First-principles data

Ba2MgB6O12 in R-3
functional: r²SCAN shifted to the HSE06 gap
photon energy at which the direct absorption coefficient reaches 1 μm⁻¹: 7.66 eV
calculated excess of the optical onset over the energy gap: 0.47 eV
photon energy at which the direct absorption coefficient reaches 10 μm⁻¹: 8.23 eV
α at 589 nm (direct transitions only): 0.00 per μm
ideal solar cell efficiency for a 0.5 μm thick absorber with direct absorption only: 0.0 %

NaLi2LaCl6 in R3
functional: r²SCAN shifted to the HSE06 gap
photon energy at which the direct absorption coefficient reaches 1 μm⁻¹: 6.63 eV
calculated excess of the optical onset over the energy gap: 0.11 eV
photon energy at which the direct absorption coefficient reaches 10 μm⁻¹: 6.74 eV
α at 589 nm (direct transitions only): 0.00 per μm
ideal solar cell efficiency for a 0.5 μm thick absorber with direct absorption only: 0.0 %

C4H6CoN14 in P-1
functional: r²SCAN+rVV10 shifted to the HSE06 gap
photon energy at which the direct absorption coefficient reaches 1 μm⁻¹: 3.64 eV
calculated excess of the optical onset over the energy gap: 0.02 eV
photon energy at which the direct absorption coefficient reaches 10 μm⁻¹: 4.00 eV
α at 589 nm (direct transitions only): 0.00 per μm
ideal solar cell efficiency for a 0.5 μm thick absorber with direct absorption only: 0.7 %

C8H11N5O4 in P-1
functional: r²SCAN+rVV10 shifted to the HSE06 gap
photon energy at which the direct absorption coefficient reaches 1 μm⁻¹: 4.60 eV
calculated excess of the optical onset over the energy gap: 0.03 eV
photon energy at which the direct absorption coefficient reaches 10 μm⁻¹: 4.66 eV
α at 589 nm (direct transitions only): 0.00 per μm
ideal solar cell efficiency for a 0.5 μm thick absorber with direct absorption only: 0.0 %